Task: estimate the r2SCAN+U result for cubic FeLiRb$_2$F$_6$ (Fm-3m).
Answer: spacing between the uppermost valence band and the next one of like spin 0.16 eV

Q: What does r2SCAN give for cubic CoCa$_2$LiH$_6$ (Fm-3m)?
A: The spacing between the uppermost valence band and the next one of like spin is 0.05 eV.

Q: What does r2SCAN+U+rVV10 give for MnGaCl5 (C2/c)?
A: The spacing between the uppermost valence band and the next one of like spin is 0.37 eV.

Task: estimate the r2SCAN result for monoclinic NpLi$_2$NaO$_4$ (Cm).
Answer: spacing between the uppermost valence band and the next one of like spin 0.49 eV

Q: What does r2SCAN give for trigonal VCaTeO$_6$ (P-31c)?
A: The spacing between the uppermost valence band and the next one of like spin is 0.00 eV.

Task: estimate the r2SCAN+U result for orthorhombic K$_2$Mn$_2$P$_2$O$_7$F$_2$ (Pbcn).
Answer: spacing between the uppermost valence band and the next one of like spin 0.00 eV

Task: estimate the r2SCAN+U+rVV10 result for PdCrBr6 (C2/m).
Answer: spacing between the uppermost valence band and the next one of like spin 0.00 eV

Q: What does r2SCAN+U give for rhombohedral CuFe$_2$P$_3$O$_{12}$ (R-3c)?
A: The spacing between the uppermost valence band and the next one of like spin is 0.00 eV.

Task: estimate the r2SCAN+U result for BaSrMnWO6 (F-43m).
Answer: spacing between the uppermost valence band and the next one of like spin 0.00 eV

Q: What does r2SCAN+rVV10 give for Na2Pb3PaSe6 (C2/m)?
A: The spacing between the uppermost valence band and the next one of like spin is 1.11 eV and the energy offset to the valence-band maximum of the other spin channel is 1.02 eV.

Task: estimate the r2SCAN+rVV10 result for Sr2EuSbBr3 (P4/mmm).
Answer: spacing between the uppermost valence band and the next one of like spin 0.00 eV

Q: What does r2SCAN+rVV10 give for orthorhombic PuAgNaSe$_3$ (Cmcm)?
A: The spacing between the uppermost valence band and the next one of like spin is 0.17 eV.

Task: estimate the r2SCAN+U result for monoclinic MoVLiO$_4$Cl (P2$_1$/m).
Answer: spacing between the uppermost valence band and the next one of like spin 0.01 eV

Task: estimate the r2SCAN result for Sr₂Pb₂HoCu₃O₈ (P2₁/c, monoclinic).
Answer: spacing between the uppermost valence band and the next one of like spin 0.00 eV

Q: What does r2SCAN+U give for rhombohedral MoV$_2$TaO$_6$ (R3)?
A: The spacing between the uppermost valence band and the next one of like spin is 0.12 eV.

Task: estimate the r2SCAN+U result for orthorhombic GaNi$_2$AgF$_8$ (Cmmm).
Answer: spacing between the uppermost valence band and the next one of like spin 0.50 eV

Q: What does r2SCAN+U give for Co4InO8 (C2/m)?
A: The spacing between the uppermost valence band and the next one of like spin is 0.02 eV.

Q: What does r2SCAN give for Na3Y3PaS8 (R-3m)?
A: The spacing between the uppermost valence band and the next one of like spin is 2.36 eV and the energy offset to the valence-band maximum of the other spin channel is 2.34 eV.

Task: estimate the r2SCAN+U result for monoclinic Ni$_2$Te$_3$O$_8$ (C2/c).
Answer: spacing between the uppermost valence band and the next one of like spin 0.00 eV

Q: What does r2SCAN+U give for orthorhombic Co$_2$NiAgF$_8$ (Cmmm)?
A: The spacing between the uppermost valence band and the next one of like spin is 0.09 eV.

Task: estimate the r2SCAN result for Li3PuS4 (P2/c).
Answer: spacing between the uppermost valence band and the next one of like spin 0.01 eV

Task: estimate the r2SCAN+rVV10 result for triclinic OsLi$_2$RbCl$_8$ (P-1).
Answer: spacing between the uppermost valence band and the next one of like spin 0.00 eV

Task: estimate the r2SCAN result for LiPr2OsO6 (P21/c).
Answer: spacing between the uppermost valence band and the next one of like spin 0.09 eV

Task: estimate the r2SCAN+rVV10 result for orthorhombic ZnLaBa$_2$Se$_5$ (Cmc2$_1$).
Answer: spacing between the uppermost valence band and the next one of like spin 0.00 eV

Task: estimate the r2SCAN result for Rb2PbCuF6 (I4/m).
Answer: spacing between the uppermost valence band and the next one of like spin 0.58 eV

Q: What does r2SCAN+U give for monoclinic CoAgF$_4$ (P2$_1$/c)?
A: The spacing between the uppermost valence band and the next one of like spin is 0.14 eV.

Task: estimate the r2SCAN+U result for trigonal WCrInO$_6$ (P-31c).
Answer: spacing between the uppermost valence band and the next one of like spin 0.02 eV

Q: What does r2SCAN+U give for Sr3Fe2O6 (R-3c)?
A: The spacing between the uppermost valence band and the next one of like spin is 0.00 eV.

Q: What does r2SCAN give for AgMgF6 (P-1)?
A: The spacing between the uppermost valence band and the next one of like spin is 0.40 eV.

Q: What does r2SCAN+rVV10 give for orthorhombic OsCl$_2$F$_2$ (Cmmm)?
A: The spacing between the uppermost valence band and the next one of like spin is 0.02 eV.

Task: estimate the r2SCAN+U result for SrAgCoF6 (P42nm).
Answer: spacing between the uppermost valence band and the next one of like spin 0.00 eV

Q: What does r2SCAN+rVV10 give for rhombohedral NpTlNa$_2$Cl$_6$ (R3)?
A: The spacing between the uppermost valence band and the next one of like spin is 0.11 eV and the energy offset to the valence-band maximum of the other spin channel is 1.94 eV.